Calculated properties

## In2AlP2Sb (Imm2)
DFT-PBE results
me*: 0.07 m_0

## Al4P3As (Cm)
DFT-PBEsol results
remark: doubtful
me*: 0.31 m_0

## BiSbS3 (Cm), sheet, 1 layer
DFT (r2SCAN) results
me*: 0.29 m_0

## Ge2Bi2Se5 (P-3m1)
r²SCAN+rVV10 results
me*: 0.17 m_0

## BaSe2 (C2/c)
WC results
me*: 0.15 m_0

## Bi3SbTe6 (Cm)
r²SCAN+D4 results
me*: 0.10 m_0

## InAlO3 (Cm)
DFT (LDA) results
me*: 0.28 m_0

## Ba3Zr2SnO9 (Cmmm)
DFT-PBE results
remark: doubtful
me*: 0.76 m_0

## Sn3ZnO4 (Pmm2)
PBE+D3(BJ) results
me*: 0.49 m_0

## monoclinic germanium monoarsenide, 2D form, 2L
DFT (LDA) results
me*: 0.14 m_0

## Cu2InAlO4 (P-3m1)
DFT-PBEsol results
me*: 0.53 m_0

## K2TlLi3I3Br3 (Cm)
DFT-PBE results
me*: 0.71 m_0